1. bare rutile TiO2(110), ordered monolayer of the phosphonic acid C4H11O3P (R-PO(OH)2 → RPO3H* + H*, R = butyl, H* on a surface anion): optB88-vdW on rev-vdW-DF2 geometries (remark: not checked against measurements; sensitive to the slab's thickness; a small difference, which magnifies errors; at one density or more, protons moved, so the layer isn't quite the equation's product) reaction energy per additional molecule as coverage goes from 2.61 to 3.49 nm⁻² (negative if favourable) -2.0 eV